DFT results

At the HSE06@PBE level, Sr2OI2 (space group Ibam) (+1% biaxial strain in the (100) plane) (remark: doubtful: the step to a band edge, which was taken from another method's bands, may not hold here) shows a calculated E_gap of 4.31 eV. According to DFT (LDA), As2 Li2 Ni1 (space group Cmcm, orthorhombic) has an electronic density of states near the Fermi level (within about 0.2 eV) of 0.246 states/eV per atom. At the DFT-r2SCAN level, Al1 O7 Si2 Y1 (space group C2, monoclinic) shows a conduction-band effective mass of 0.50 mₑ. At the DFT-PBEsol level, SrHfO3 (space group P4mm) shows an orientationally averaged electronic relative permittivity εr,∞ of 4.418, an orientationally averaged refractive index in the long-wavelength limit of 2.102 and a birefringence (ne − no) of -0.002. At the DFT-r2SCAN level, SrV2P4O14 (space group P-1) shows a net spin moment of 0.19 Bohr magnetons per atom. According to DFT-HSE06, In1 N3 Sc1 Y1 (space group C2/m, monoclinic) (57% unlike-species pairs, C2/m ordering) (remark: doubtful: it includes the strain energy of another functional's geometry) has an energy difference ΔE with respect to the C2/m arrangement having 71% dissimilar-atom pairs of -14.17 meV/atom. According to DFT-PBE, As2 Ga5 Sb3 (space group R3m, rhombohedral) ([0001] axis strained uniaxially by -3%) has a calculated E_gap of 0.00 eV. At the HSE06@PBE level, Bi2MoO6 (space group Cmce) shows a calculated E_gap of 1.02 eV. When Bi2MoO6 (Pca21) is measured, the band gap is 2.6 eV. At the rev-vdW-DF2 level, O3 Pb1 Sn1 (space group Cmcm, orthorhombic) (remark: doubtful: it includes the strain energy of another functional's geometry) shows an E_form of -1.64 eV per atom. According to PET-OMat-S (machine-learned potential), Ga4As3Sb (space group Pmm2) has a B0 of 54 GPa. According to DFT-PBEsol, WNb2C3 (space group P-3m1) has an electronic density of states near the Fermi level (within about 0.2 eV) of 0.411 states/eV per atom. According to DFT-PBE, Cu4 Mg1 Sn1 (space group F-43m, cubic) (under an applied pressure of 8 GPa) has a volume of 13.9 A^3/atom.